HfNbW2Si4 (Pmm2) by PET-OMat-S (machine-learned potential) → bulk modulus K 171 GPa
Pt (platinum) (Fm-3m) by PET-OMat-S (machine-learned potential) → bulk modulus K 250 GPa [measured: bulk modulus 278.3 GPa (300 K)]
CdHg₃S₃Se (Amm2) by r²SCAN → bulk modulus K 56 GPa
InGaN₂ (P3m1) by BLYP → bulk modulus K 119 GPa
Sc4InN5 (R-3m) by SevenNet-0 (machine-learned potential) → bulk modulus K 175 GPa
CaMnBiBr (Pmm2) by MACE-MPA-0 (machine-learned potential) (remark: not the ground state; doubtful: it relaxed to a cell whose proportions differ from the given one's by over 8%) → bulk modulus K 31 GPa
Mn₄N (tetramanganese nitride) (Pm-3m) by GGA-PBEsol (remark: doubtful) → bulk modulus K 254 GPa
Ga₂TeSe (P-6m2) by PBE+D3(BJ) → bulk modulus K 29 GPa
Pb₂CGe (P-4m2) by SevenNet-l3i5 (machine-learned potential) → bulk modulus K 46 GPa
Ni₂CN (P4/mmm) by PET-OMat-S (machine-learned potential) → bulk modulus K 243 GPa
SnO2 (Fd-3m) by rigid-ion Morse (force field) → bulk modulus K 76 GPa [measured: SnO2 (rutile, P42/mnm): bulk modulus 212.31 GPa (298 K, adiabatic, Hill average from single-crystal constants, ultrasonic pulse)]
Ru₄Ge₃Si (R3) by PET-OMat-S (machine-learned potential) → bulk modulus K 172 GPa
HfTiN₂ (P4/mmm) by GGA-PBEsol → bulk modulus K 285 GPa
B1 indium monophosphide by LDA → bulk modulus K 90 GPa [measured: bulk modulus 130 GPa (NaCl, high-pressure phase, extrapolated to zero pressure, ADXD)]
PtPdNi₂ (P4mm) by EAM (force field) → bulk modulus K 190 GPa
1T-TiSe2 (P-3m1) by rev-vdW-DF2 → bulk modulus K 40 GPa
B₂SbP (P-4m2) by GGA-PBE → bulk modulus K 122 GPa
BaY2Zr (P-6m2) by PET-MAD-S 1.6 (machine-learned potential) → bulk modulus K 30 GPa
Cd2ZnF6 (P-3m1) by SevenNet-l3i5 (machine-learned potential) → bulk modulus K 94 GPa
In₈As₅Sb₃ (Pmm2), Pmm2 atomic arrangement with 54% mixed pairs by PET-OMat-S (machine-learned potential) → bulk modulus K 43 GPa
MoSi2-type FeAl2 (I4/mmm) by GGA-PBE → bulk modulus K 147 GPa
WFe₂B₃ (Cmcm) by SevenNet-l3i5 (machine-learned potential) → bulk modulus K 249 GPa
In₄Al₂B₂Sb₃As₅ (C2) by PET-OMAD-S+D3(BJ) (machine-learned potential) → bulk modulus K 67 GPa
Au (Fm-3m) by optB86b-vdW → bulk modulus K 159 GPa [measured: bulk modulus 166 GPa (approximate)]